Crystal & Symmetry & Case & Method & Remark & Result \\
\hline
bare monoclinic HfO2(-111) & - & recoil ejection of O from the surface, kick 50° from the outward normal at a random open azimuth to the O atom, which has 2 O-Hf bonds to the surface and is outermost, 1.31 nm² cell at 0 K & HSE06 on r2SCAN geometries & not checked against measurements & unrelaxed binding energy of O (cost of removal as a neutral atom, all atoms fixed) 9.53 eV \\
Ir_Si defect 3.0 Å beneath the Co/Si-terminated (100) surface of CoSi & - & - & RPBE on rescaled rev-vdW-DF2 geometries & the same calculation in rev-vdW-DF2 missed its lab check on pure metals; the clean slab may be magnetic & E$_f$(Ir_Si) with respect to solid Ir and Si 2.32 eV \\
ZrSiO$_4$ with an amorphous structure & - & one Ar atom, at one cell's bottleneck, in a ring of 3 Zr, 3 Si and 6 O atoms, centred 0.77 Å from the nearest atom of the undisturbed glass, closest contact Ar to O 2.54 Å, at the transition state & r2SCAN+rVV10 & a learned potential made the glass; bonds of the glass change & Bader atomic charge Q(Ar) -0.03 e; largest atomic displacement u$_{max}$ (glass atoms only) 1.92 Å; strain energy of the glass network 2.72 eV \\
CSi & F$\bar{4}$3m & Ti substituting for Si at the C core of a 30° Shockley partial, Burgers vector 1/6⟨112⟩, line along ⟨110⟩, glide plane (111), core structure: glide set, with its core atoms paired along the line, one defect per 12.3 Å of line & r²SCAN & - & d$_{min}$(Ti–X) in bulk, X = any neighboring atom, charge state 0 2.00 Å; Löwdin charge of Ti in the bulk, charge state 0 1.16 e; relaxation volume in the bulk, charge state 0 5.3 Å^3 \\
gaseous Si(NH2) & - & name: amidosilicon & binary-encounter-Bethe (BEB) theory on G0W0 levels//ωB97X-D3(BJ) & not checked against measurements & electron energy at which the ionization cross section peaks 58 eV \\
hexagonal BN & - & N monovacancy paired with a Mg atom occupying a B lattice site, 0 charge state, lattice parameters fixed at experimental values & r²SCAN & the vacancy's electrons may be shared out unevenly & mean QTAIM charge q(B) of 2 atoms 1.9 Å from the centre of the defect 1.44 e; mean QTAIM charge q(N) of 2 atoms 2.2 Å from the centre of the defect -2.20 e; mean QTAIM charge q(N) of 2 atoms 2.5 Å from the centre of the defect -2.20 e; mean QTAIM charge q(B) of 2 atoms 2.7 Å from the centre of the defect 2.21 e; net Bader charge of one nitrogen atom located 2.9 Å from the centre of the defect -2.27 e; net Bader charge of one boron atom located 3.0 Å from the centre of the defect 2.20 e \\
the aqueous cleavage of the Si-N bond of Si(NH2)2(OH)-NHSiH3 (a cluster model of silicon nitride) by F⁻ & - & 6 further explicit waters, etchant at 1 mol/L, associative path & ωB97M-V/SMD//B3LYP-D4 & this method missed its lab check & Gibbs free energy of the reactant complex relative to the separated reactants at 25 °C 12.0 kJ mol⁻¹; G$_{rel}$ of the 1st TS (forming Si–F bond, 25 °C, zero at separated reactants) 26.7 kJ mol⁻¹; Gibbs free energy of the first intermediate (adduct) relative to the separated reactants at 25 °C 21.3 kJ mol⁻¹; Gibbs free energy of the second transition state (H transfer) relative to the separated reactants at 25 °C 51.7 kJ mol⁻¹; free energy of intermediate 2 (an adduct) with respect to the isolated reactants at 25 °C 49.3 kJ mol⁻¹; ΔG(separated reactants → product complex) at 25 °C -18.3 kJ mol⁻¹ \\
lone Pt adatom on an octahedrally coordinated (1T) ZrS$_2$ monolayer & - & - & rev-vdW-DF2 & the same calculation in r2SCAN+rVV10 missed its lab check on barriers & E$_a$ for hopping along the fast-diffusion direction 0.623 eV \\